Calculated properties

## Ca3AgAl3Ge2 (P-62m)
r2SCAN+rVV10 results
bulk modulus: 66 GPa

## iridium germanide IrGe4 (P3121, no. 152)
r2SCAN results
bulk modulus: 123 GPa

## La4ThBi5 intermetallic (I4/m, no. 87)
r2SCAN+rVV10 results
bulk modulus: 59 GPa

## Mn2Fe5Al intermetallic (I4/mmm, no. 139)
r2SCAN results
bulk modulus: 143 GPa

## Hg8Cd3PtTe8S4 (Cm, no. 8)
r2SCAN+rVV10 results
bulk modulus: 46 GPa

## Tm2GeS (R-3m, no. 166)
r2SCAN results
bulk modulus: 78 GPa

## fairfieldite (Ca2Mn(PO4)2·2H2O)
r2SCAN+U+rVV10 results
bulk modulus: 90 GPa

## barium nickel fluoride BaNiF4 (Cmc21, no. 36)
r2SCAN results
bulk modulus: 63 GPa